Computed values

NH<sub>2</sub>/NH-terminated amorphous Si<sub>3</sub>N<sub>4</sub> (4.3 NH<sub>2</sub>/nm², 4.3 NH/nm²), reaction N-H* + HfCp(NMe2)3 → N-Hf(C5H5)(NMe2)2* + HNMe2 (HfCp(NMe2)3 = (cyclopentadienyl)tris(dimethylamido)hafnium) at a full inhibitor layer of butylamine (bound by BuNH2 → C4H11N*; 1.7 per nm²), less one molecule per cell,, in-plane cell area 1.16 nm² by ωB97M-V//r2SCAN+rVV10 (remark: not checked against measurements; a spectator ligand has slipped on or left its metal; its edge-sharing tetrahedra may be unusually reactive; one patch of a glass that a learned potential made; the slab has a lower form) -> reaction energy with the products still adsorbed, referenced to the separated reactants -1.07 eV
the reaction Me-amd* + HI* → HMe-amd* + I* on Ru(0001), HMe-amd: N,N'-dimethylacetamidine, Me-amd: N,N'-dimethylacetamidinate by RPBE//rev-vdW-DF2 (remark: not checked against measurements) -> reaction energy with each species adsorbed separately -1.81 eV
the reaction CHCHCHCHCC* + O* → CCHCHCHCC* + OH* on Mo(111) by r2SCAN+rVV10//rev-vdW-DF2 (remark: not checked against measurements) -> reaction energy with each species adsorbed separately -0.01 eV
decomposition of adsorbed COOH to adsorbed CO and adsorbed OH on the Rh(211) surface by optB88-vdW//rev-vdW-DF2 (remark: not checked against measurements) -> reaction energy with each species adsorbed separately -0.99 eV
amorphous SiO2 with 4.1 OH per nm², reaction O-H* + Hf(NEtMe)4 → O-Hf(NEtMe)3* + HNEtMe (Hf(NEtMe)4 = tetrakis(ethylmethylamido)hafnium) at a full inhibitor layer of acetic acid (bound by AcOH + OH* → C2H3O2* + H2O; 3.4 per nm²), less one molecule per cell,, 1.45 nm² cell by rev-vdW-DF2//r2SCAN+rVV10 (remark: not checked against measurements; one patch of a glass that a learned potential made; the separated products may be too high; the slab has a lower form) -> overall reaction energy, separated reactants to separated products -1.32 eV
amorphous Al<sub>2</sub>O<sub>3</sub> with 7.2 OH per 100 Å² of surface, reaction O-H* + SiH3Me → O-SiH2Me* + H2 (SiH3Me = methylsilane), in-plane cell area 1.11 nm² by optB88-vdW//r2SCAN+rVV10 (remark: not checked against measurements; one patch of a glass that a learned potential made; the slab has a lower form) -> annealed-surface reaction energy, separated reactants to separated products -0.85 eV
amorphous HfO<sub>2</sub> with 6.7 OH per 100 Å² of surface, reaction O-H* + Hf(MeCp)2Me2 → O-Hf(MeCp)Me2* + MeCpH (Hf(MeCp)2Me2 = dimethylbis(methylcyclopentadienyl)hafnium) at a full inhibitor layer of aniline (bound by aniline + OH* → C6H6N* + H2O; 4.2 per nm²), less one molecule per cell,, in-plane cell area 1.19 nm² by optB88-vdW//r2SCAN+rVV10 (remark: not checked against measurements; a surface atom is drawn up, over an unknown barrier; one patch of a glass that a learned potential made) -> reaction energy with the products still adsorbed, referenced to the separated reactants 1.16 eV, overall reaction energy, separated reactants to separated products 0.49 eV
otherwise clean Si(001)-2×1, reaction AlCl2* → AlCl* + Cl* (decomposition of an adsorbed fragment; the group's Cl moves to a surface Si atom that is two bonds from its site, and its Al atom bonds to a surface Si atom that is three or more bonds from its site) at the two atoms of one dimer (Si-AlCl2 and Si-Cl), 2.36 nm² cell by RPBE//r2SCAN+rVV10 (remark: not checked against measurements; the initial surface has a lower form; the surface rearranged as it relaxed) -> Δ<sub>r</sub>E 0.08 eV, reaction energy to the product, at the best site found -0.57 eV
SiF₂I₂(ads) → SiFI₂(ads) + F(ads) on Si-terminated IrSi(011) (axes b < a < c) by r2SCAN+rVV10//rev-vdW-DF2 (remark: not checked against measurements) -> reaction energy with each species adsorbed separately -1.93 eV
*MoO(NH)Cl<sub>2</sub> → *MoOCl<sub>2</sub> + *NH on β-Mo<sub>2</sub>N(001) (Mo/N-terminated) by r2SCAN+rVV10//rev-vdW-DF2 (remark: this method puts whole depositions too far uphill) -> reaction energy with each species adsorbed separately 0.53 eV
reaction H2* + Br* → HBr* + H* on Si-terminated hexagonal MoSi2(10-11) by optB88-vdW//rev-vdW-DF2 (remark: not checked against measurements; the surface itself rearranges) -> reaction energy with each species adsorbed separately 0.81 eV
the reaction CHNH2* → NH2* + CH* on Ir(111) by rev-vdW-DF2 (remark: not checked against measurements) -> reaction energy with each species adsorbed separately -0.30 eV
decomposition of adsorbed Ta(NH)F to adsorbed Ta(NH) and adsorbed F on the nitrogen-terminated (10-11) face of ε-TaN by rev-vdW-DF2 (remark: this method puts whole depositions too far uphill) -> reaction energy with each species adsorbed separately 0.34 eV
bare W(110), reaction HfCp(NMe2)3 → C11H22HfN3* + H* (by C-H scission; HfCp(NMe2)3 = (cyclopentadienyl)tris(dimethylamido)hafnium) at a full inhibitor layer of methanethiol (bound by MeSH → CH3S* + ½ H2; 8.1 per nm²), less one molecule per cell,, 1.48 nm² cell by rev-vdW-DF2//r2SCAN+rVV10 (remark: not checked against measurements; a product has no bond to the surface, and might desorb; the reference layer relaxed to a lower form) -> reaction energy with the products still adsorbed, referenced to the separated reactants 0.64 eV
CH<sub>3</sub>N(CH<sub>2</sub>)CH<sub>3</sub>* → CH<sub>3</sub>N(CH)CH<sub>3</sub>* + H* on Co(0001) by optB88-vdW//rev-vdW-DF2 (remark: not checked against measurements) -> reaction energy with each species adsorbed separately 0.02 eV
Al–I bond scission of AlI* to Al* + I* over Cu(111) by RPBE//rev-vdW-DF2 (remark: this method puts whole depositions too far uphill) -> reaction energy with each species adsorbed separately 0.70 eV
loss of one H atom from adsorbed CH<sub>2</sub>N to the Al/Sc-terminated Al<sub>3</sub>Sc(111) surface, leaving HCN* and H* by r2SCAN+rVV10//rev-vdW-DF2 (remark: not checked against measurements) -> reaction energy with each species adsorbed separately 0.11 eV
the reaction CCHCHCHCHC* → CHCHCHC* + CHC* on Si-terminated Mo3Si(110) by optB88-vdW//rev-vdW-DF2 (remark: not checked against measurements) -> reaction energy with each species adsorbed separately 0.16 eV
decomposition of adsorbed CH<sub>3</sub>C(O)<sub>2</sub>CHC(CH<sub>3</sub>)O to adsorbed CH<sub>3</sub>C(CH)O and adsorbed CH<sub>3</sub>C(O)O on the Ni(111) surface by optB88-vdW//rev-vdW-DF2 (remark: not checked against measurements) -> reaction energy with each species adsorbed separately -1.17 eV